Calculated properties

[PBEsol] calcium nickel phosphide Ca₂Ni₃P₄ (space group P4̄m2, #115), substitutional Pt impurity at the Ni site (Pt(Ni)) (site 1 of 3), site fraction 1/12: density of states within about 0.4 eV of the Fermi level = 0.478 states/eV per atom
[OFR2] indium gallium aluminum phosphide In₄Ga₂AlP₇ (space group R3m, #160): theoretical widest gap near the Fermi level = 0.833 eV, theoretical gap between filled and empty levels = 0.833 eV